compound & symmetry & case & lab value & theory & remark & net magnetic moment [μB/atom] \\
\hline
LaTiAl₂O₆ & P4/mmm & - & - & GGA-PBE & - & 0.1 \\
GdGaO₃ & C2/m & - & - & GGA-PBE & - & 1.4 \\
BiCoO₂S & Pmm2 & - & - & rev-vdW-DF2 & not the ground state & 0.5 \\
TiNbCo₄ & F-43m & - & - & TPSS & - & 0.2 \\
alpha-Fe₂O₃ & - & (0001) plane strained biaxially by +3% & unstrained Fe2O3 (α (hematite), R-3c): saturation moment per atom = 0.002 μB (in a saturating field, along perpendicular to [111], weak ferromagnetic moment of canted antiferromagnet) & GGA-PBE & - & 0.0 \\
MoFe2B4 & Immm & -1% uniaxial strain along [010] & - & GGA-PBEsol & - & 0.2 \\
Mn₂PSbS₆ & - & sheet & - & GGA-PBE & - & 0.4 \\
Co₉Al₂Ge & P-3m1 & - & - & GGA-PBEsol & - & 0.9 \\
Hf₂TiVO₈ & C2/m & - & - & GGA-PBE & - & 0.1 \\
AgMnAsO₄ & P-1 & - & - & r²SCAN & - & 0.0 \\
Zr₅CrN₆ & Pmmm & - & - & revPBE & - & 0.2 \\
BiFeO₂S & P4mm & - & - & HSEsol & not the ground state & 1.0 \\
MgFeO₃ & R-3 & uniaxial [0001] strain of -2% & - & GGA-PBEsol & - & 0.4 \\
SbFeO₃ & R3m & +4.5% strain along [1-100], no Poisson relaxation & - & LDA & - & 0.5 \\
W₂Fe₄ZnSn & R-3m & ferromagnetic (10-10) sheets with alternating magnetization & - & r²SCAN & - & 0.0 \\
Ni & Fm-3m & - & saturation moment per atom = 0.606 μB (at absolute zero) & SCAN & - & 0.7 \\
Pt₂CoCu₉ & P4/mmm & - & - & optB86b-vdW & - & 0.1 \\
CoTi₂O₄ & Fd-3m & cell parameters taken from CoCr₂O₄ & - & GGA-PBEsol & - & 0.2 \\
HfTaVTe₆ & P3m1 & - & - & PBE+D3(BJ) & - & 0.1 \\
HfNbCrN3 & P3m1 & -1% uniaxial strain along [0001] & - & GGA-PBEsol & - & 0.4 \\
MnSnSe₃ & R3 & ferromagnetic (0001) sheets with alternating magnetization & - & r²SCAN & - & 0.2 \\
FeSb₂ & Pa-3 & - & - & rVV10 & - & 0.6 \\
BaPbFeBiO₆ & F-43m & ferromagnetic order & - & r²SCAN & - & 0.3 \\
MnGeS₂ & C2/m & (001) plane strained biaxially by -1% & - & LDA (VWN)+U & - & 0.0 \\